DFT results

- Ti2GaN (space group R3m): PET-OMat-S (machine-learned potential) ΔEf -1.20 eV/atom
- TaPt2Se4STe (space group Cm): LDA (remark: doubtful: it includes the strain energy of another functional's geometry) ΔEf -0.45 eV/atom
- MgScRhPt (space group P-42m): SCAN (remark: doubtful: it includes the strain energy of another functional's geometry) ΔEf -1.10 eV/atom
- TaCo4Al3 (space group I4/mmm): HSE06 (remark: doubtful: it includes the strain energy of another functional's geometry) ΔEf -0.49 eV/atom
- HfTaS2Se2 (space group P2/m), 2D sheet, 1 monolayer: LDA (remark: doubtful: it includes the strain energy of another functional's geometry) ΔEf -1.20 eV/atom
- Hg2ZnSTe2 (space group I-4m2): PBEsol ΔEf -0.23 eV/atom
- TaV2Ge6 (space group C222): PBEsol ΔEf -0.28 eV/atom
- Hf3SnTe4 (space group I4mm): r²SCAN+rVV10 ΔEf -0.55 eV/atom
- V2Se3 (space group Cm): PBEsol ΔEf -0.69 eV/atom
- RuPtAl4 (space group R-3m): AM05 (remark: doubtful: it includes the strain energy of another functional's geometry) ΔEf -0.45 eV/atom
- copper(II) tantalate (space group P-1): PBEsol (remark: not the ground state) ΔEf -2.30 eV/atom
- Ti4ZnGe7 (space group I-4m2): LDA (remark: doubtful: it includes the strain energy of another functional's geometry) ΔEf -0.50 eV/atom
- strontium tungstate (space group P2/c): r²SCAN (remark: doubtful: it includes the strain energy of another functional's geometry) ΔEf -2.83 eV/atom [measured: SrWO4 (I41/a): formation enthalpy -393 kcal/mol (298 K)]
- Lu3In3Te2Se4 (space group P1): HSE06 ΔEf -1.29 eV/atom
- PbCd2HgSe4 (space group I-42m): r²SCAN ΔEf -0.52 eV/atom
- ordered SnS0.5Te0.5 (space group Pmc21): r²SCAN ΔEf -0.34 eV/atom